r2SCAN gives a titanium atom occupying a silicon lattice site next to a nitrogen-site vacancy (TiSi–VN) in β-Si3N4 (most favourable atomic arrangement for each defect charge) (remark: not checked against measurements) a relaxation volume in charge state +1 with the Fermi level at the valence band maximum of 1.0 Å3, a relaxation volume (charge state +1, electron reservoir at the CBM) of 3.3 Å3, a slope of defect formation energy vs. (001) biaxial tensile strain, charge state +1, Fermi level at VBM of -4 meV/%, a dE_f/dε for uniaxial stress ∥ [100] (ε > 0 in tension, q = +1, EF = E_VBM, min. over orientations) of -65 meV/% and a maximum strain derivative of the defect formation energy over orientations, uniaxial tension along [100], charge state +1, Fermi level at the VBM of 53 meV/%.
r2SCAN gives F on Te's site in zinc-blende CdTe (F-43m) (in its lowest form at each charge) (remark: not checked against measurements) a relaxation volume in charge state +1 with the Fermi level at the valence band maximum of 4.6 Å3, a relaxation volume (charge state +1, electron reservoir at the CBM) of 17.3 Å3, a minimum dE_f/dε over defect orientations for biaxial tensile strain in the (001) plane, q = +1, EF at the VBM of -20 meV/%, a max. slope of formation energy vs. (001) biaxial tensile strain across orientational variants of the defect, q = +1, EF = VBM of 17 meV/%, a dE_f/dε for uniaxial stress ∥ [110] (ε > 0 in tension, q = +1, EF = E_VBM, min. over orientations) of -15 meV/% and a maximum strain derivative of the defect formation energy over orientations, uniaxial tension along [110], charge state +1, Fermi level at the VBM of 32 meV/%.
HSE06 gives a fluorine atom occupying an oxygen lattice site next to a tin atom occupying a silicon lattice site (FO–SnSi) in α-quartz SiO2 (P3221, No. 154) (most favourable atomic arrangement for each defect charge) (remark: not checked against measurements) a relaxation volume in charge state +1 with the Fermi level at the valence band maximum of 5.7 Å3, a relaxation volume (charge state +1, electron reservoir at the CBM) of 22.6 Å3, a slope of defect formation energy vs. (001) biaxial tensile strain, charge state +1, Fermi level at VBM of -22 meV/%, a dE_f/dε for uniaxial stress ∥ [100] (ε > 0 in tension, q = +1, EF = E_VBM, min. over orientations) of -55 meV/% and a maximum strain derivative of the defect formation energy over orientations, uniaxial tension along [100], charge state +1, Fermi level at the VBM of 50 meV/%.
RPBE predicts that niobium at a substitutional site (NbCo) in Co (Fm-3m, No. 225) (remark: this method missed its lab check) has a relaxation volume of 6.1 Å3, a biaxial strain coefficient of the formation energy, (111) plane, tensile strain positive of -105 meV/% and a ∂E_form/∂ε for [100] uniaxial loading with free lateral relaxation, tensile strain positive of -19 meV/%.
DD-r2SCAN predicts that a lanthanum atom occupying a hafnium lattice site next to interstitial hydrogen (La_Hf–H_i) in ferroelectric orthorhombic HfO2 (most favourable atomic arrangement for each defect charge) (remark: not checked against measurements) has a V_rel (q = 0) of 14.9 Å3, a biaxial strain coefficient of the formation energy, (001) plane, tensile strain positive, charge state q = 0 of -311 meV/% and a slope of defect formation energy vs. axial tensile strain, uniaxial stress in the [100] direction, q = 0 of -93 meV/%.
PBEsol predicts that interstitial indium (In_i) in bixbyite Y2O3 (ground-state configuration along the migration path) (remark: not checked against measurements) has a relaxation volume in charge state +1 with the Fermi level at the valence band maximum of 18.9 Å3 and a relaxation volume (charge state +1, electron reservoir at the CBM) of 23.0 Å3.
HSE06 predicts that a hafnium atom occupying an aluminum lattice site next to a lanthanum-site vacancy (HfAl–VLa) in rhombohedral AlLaO3 (most favourable atomic arrangement for each defect charge) (remark: rough, as the host's stress is far from linear; not checked against measurements) has a relaxation volume in charge state -1 with the Fermi level at the valence band maximum of 14.3 Å3 and a relaxation volume (charge state -1, electron reservoir at the CBM) of 15.7 Å3.
HSE06 gives a boron atom occupying a silicon lattice site next to antisite nitrogen on the oxygen sublattice (BSi–NO) in sinoite (Si2N2O) (most favourable atomic arrangement for each defect charge) (remark: not checked against measurements) a relaxation volume in charge state -1 with the Fermi level at the valence band maximum of -4.1 Å3 and a relaxation volume (charge state -1, electron reservoir at the CBM) of -13.4 Å3.
HSE06 gives a hafnium atom occupying an indium lattice site next to a nitrogen atom occupying an oxygen lattice site (HfIn–NO) in bixbyite In2O3 (most favourable atomic arrangement for each defect charge) (remark: the pair may not be bound; not checked against measurements) a relaxation volume in charge state +2 with the Fermi level at the valence band maximum of 3.8 Å3, a relaxation volume (charge state +2, electron reservoir at the CBM) of 15.7 Å3, a minimum dE_f/dε over defect orientations for biaxial tensile strain in the (001) plane, q = +2, EF at the VBM of -101 meV/%, a max. slope of formation energy vs. (001) biaxial tensile strain across orientational variants of the defect, q = +2, EF = VBM of 39 meV/%, a dE_f/dε for uniaxial stress ∥ [110] (ε > 0 in tension, q = +2, EF = E_VBM, min. over orientations) of -46 meV/% and a maximum strain derivative of the defect formation energy over orientations, uniaxial tension along [110], charge state +2, Fermi level at the VBM of 39 meV/%.
HSE06 predicts that a titanium atom occupying an aluminum lattice site next to an yttrium atom occupying an aluminum lattice site (TiAl–YAl) in AlN (most favourable atomic arrangement for each defect charge) (remark: not checked against measurements) has a relaxation volume in charge state -1 with the Fermi level at the valence band maximum of 18.6 Å3, a relaxation volume (charge state -1, electron reservoir at the CBM) of 11.6 Å3, a slope of defect formation energy vs. (001) biaxial tensile strain, charge state -1, Fermi level at VBM of -655 meV/%, a dE_f/dε for uniaxial stress ∥ [100] (ε > 0 in tension, q = -1, EF = E_VBM, min. over orientations) of -236 meV/% and a maximum strain derivative of the defect formation energy over orientations, uniaxial tension along [100], charge state -1, Fermi level at the VBM of -230 meV/%.
r2SCAN predicts that Pt on Zn's site in wurtzite ZnO (P63mc) (in its lowest form at each charge) (remark: not checked against measurements) has a relaxation volume in charge state +1 with the Fermi level at the valence band maximum of 9.2 Å3, a relaxation volume (charge state +1, electron reservoir at the CBM) of 10.8 Å3, a slope of defect formation energy vs. (001) biaxial tensile strain, charge state +1, Fermi level at VBM of -189 meV/%, a dE_f/dε for uniaxial stress ∥ [100] (ε > 0 in tension, q = +1, EF = E_VBM, min. over orientations) of -116 meV/% and a maximum strain derivative of the defect formation energy over orientations, uniaxial tension along [100], charge state +1, Fermi level at the VBM of -17 meV/%.
r2SCAN gives a fluorine atom occupying an oxygen lattice site next to a germanium atom occupying an aluminum lattice site (FO–GeAl) in sapphire (Al2O3) (most favourable atomic arrangement for each defect charge) (remark: the pair may not be bound; not checked against measurements) a relaxation volume in charge state +2 with the Fermi level at the valence band maximum of 4.7 Å3, a relaxation volume (charge state +2, electron reservoir at the CBM) of 20.6 Å3, a slope of defect formation energy vs. (001) biaxial tensile strain, charge state +2, Fermi level at VBM of 46 meV/%, a dE_f/dε for uniaxial stress ∥ [100] (ε > 0 in tension, q = +2, EF = E_VBM, min. over orientations) of -17 meV/% and a maximum strain derivative of the defect formation energy over orientations, uniaxial tension along [100], charge state +2, Fermi level at the VBM of 38 meV/%.
DD-r2SCAN gives a vanadium atom occupying a silicon lattice site next to interstitial fluorine in 4H-SiC (most favourable atomic arrangement for each defect charge) (remark: not checked against measurements) a relaxation volume in charge state -2 with the Fermi level at the valence band maximum of 14.8 Å3, a relaxation volume (charge state -2, electron reservoir at the CBM) of 13.8 Å3, a slope of defect formation energy vs. (001) biaxial tensile strain, charge state -2, Fermi level at VBM of -325 meV/%, a dE_f/dε for uniaxial stress ∥ [100] (ε > 0 in tension, q = -2, EF = E_VBM, min. over orientations) of -136 meV/% and a maximum strain derivative of the defect formation energy over orientations, uniaxial tension along [100], charge state -2, Fermi level at the VBM of -117 meV/%.
r2SCAN gives Au on Si's site next to interstitial Si in diamond cubic Si (Fd-3m) (in its lowest form at each charge) a relaxation volume in charge state -1 with the Fermi level at the valence band maximum of 14.0 Å3, a relaxation volume (charge state -1, electron reservoir at the CBM) of 16.8 Å3, a slope of defect formation energy vs. (001) biaxial tensile strain, charge state -1, Fermi level at VBM of -107 meV/%, a dE_f/dε for uniaxial stress ∥ [110] (ε > 0 in tension, q = -1, EF = E_VBM, min. over orientations) of -87 meV/% and a maximum strain derivative of the defect formation energy over orientations, uniaxial tension along [110], charge state -1, Fermi level at the VBM of -13 meV/%.
r2SCAN gives diffusion of interstitial helium in Al3Ni2 (P-3m1, No. 164) (top of the in-plane migration barrier, (001) plane, He in a 2Al+2Ni environment, host Al off-lattice) (remark: rough, from a coarse k-mesh) a relaxation volume of 9.5 Å3.
r2SCAN gives interstitial Mo in zinc-blende GaP (F-43m) (in the lowest form on its migration path) (remark: not checked against measurements) a V_rel (q = 0) of 7.0 Å3.
DD-r2SCAN gives an yttrium atom occupying a germanium lattice site next to an oxygen-site vacancy (YGe–VO) in alpha-quartz GeO2 (P3121, No. 152) (most favourable atomic arrangement for each defect charge) (remark: not checked against measurements) a relaxation volume in charge state +1 with the Fermi level at the valence band maximum of -0.3 Å3, a relaxation volume (charge state +1, electron reservoir at the CBM) of 7.3 Å3, a slope of defect formation energy vs. (001) biaxial tensile strain, charge state +1, Fermi level at VBM of 1 meV/%, a dE_f/dε for uniaxial stress ∥ [100] (ε > 0 in tension, q = +1, EF = E_VBM, min. over orientations) of -14 meV/% and a maximum strain derivative of the defect formation energy over orientations, uniaxial tension along [100], charge state +1, Fermi level at the VBM of 15 meV/%.
HSEsol predicts that a vacancy of Ge next to a vacancy of Ge in diamond-cubic Ge (Fd-3m) (in its lowest form at each charge) (remark: the spin is unsure) has a V_rel (q = 0) of -29.6 Å3, a biaxial strain coefficient of the formation energy, (001) plane, tensile strain positive, charge state q = 0 of 182 meV/%, a strain derivative of the defect formation energy for uniaxial stress along [110] (tensile strain positive), charge state 0, minimum over defect orientations of 27 meV/% and a dE_f/dε for uniaxial stress ∥ [110] (ε > 0 in tension, q = 0, max. over orientations) of 150 meV/%.
DD-r2SCAN predicts that Be on Ga's site next to Si on Ga's site in zinc-blende GaAs (F-43m) (in its lowest form at each charge) has a V_rel (q = 0) of -15.4 Å3, a minimum dE_f/dε over defect orientations for biaxial tensile strain in the (001) plane, charge state 0 of 82 meV/%, a max. slope of formation energy vs. (001) biaxial tensile strain across orientational variants of the defect, charge 0 of 83 meV/% and a slope of defect formation energy vs. axial tensile strain, uniaxial stress in the [110] direction, q = 0 of 41 meV/%.
r2SCAN (VASP) gives S substituting for Ag at the (111) coherent twin boundary in Ag (Fm-3m, No. 225) a defect relaxation volume away from the fault, in the bulk-like region of -3.8 Å3.
HSE06 gives a silicon atom occupying a gallium lattice site next to a zinc atom occupying a gallium lattice site (SiGa–ZnGa) in GaN (most favourable atomic arrangement for each defect charge) (remark: not checked against measurements) a V_rel (q = 0) of -3.9 Å3, a biaxial strain coefficient of the formation energy, (001) plane, tensile strain positive, charge state q = 0 of 69 meV/%, a strain derivative of the defect formation energy for uniaxial stress along [100] (tensile strain positive), charge state 0, minimum over defect orientations of 16 meV/% and a dE_f/dε for uniaxial stress ∥ [100] (ε > 0 in tension, q = 0, max. over orientations) of 27 meV/%.
HSE06 predicts that a beryllium atom occupying a boron lattice site next to a nitrogen-site vacancy (BeB–VN) in cubic BN (most favourable atomic arrangement for each defect charge) (remark: not checked against measurements) has a relaxation volume in charge state +1 with the Fermi level at the valence band maximum of 3.4 Å3, a relaxation volume (charge state +1, electron reservoir at the CBM) of 4.0 Å3, a slope of defect formation energy vs. (001) biaxial tensile strain, charge state +1, Fermi level at VBM of -135 meV/%, a dE_f/dε for uniaxial stress ∥ [110] (ε > 0 in tension, q = +1, EF = E_VBM, min. over orientations) of -96 meV/% and a maximum strain derivative of the defect formation energy over orientations, uniaxial tension along [110], charge state +1, Fermi level at the VBM of -40 meV/%.
DD-r2SCAN gives Ni on Hf's site in HfSiO4 (I41/amd) (in its lowest form at each charge) (remark: not checked against measurements) a relaxation volume in charge state -2 with the Fermi level at the valence band maximum of 2.3 Å3 and a relaxation volume (charge state -2, electron reservoir at the CBM) of -5.5 Å3.
HSE06 predicts that a vacancy of Zn in zinc-blende ZnSe (F-43m) (in its lowest form at each charge) (remark: not checked against measurements) has a relaxation volume in charge state -1 with the Fermi level at the valence band maximum of -9.6 Å3, a relaxation volume (charge state -1, electron reservoir at the CBM) of -21.2 Å3, a slope of defect formation energy vs. (001) biaxial tensile strain, charge state -1, Fermi level at VBM of 32 meV/%, a dE_f/dε for uniaxial stress ∥ [110] (ε > 0 in tension, q = -1, EF = E_VBM, min. over orientations) of 3 meV/% and a maximum strain derivative of the defect formation energy over orientations, uniaxial tension along [110], charge state -1, Fermi level at the VBM of 29 meV/%.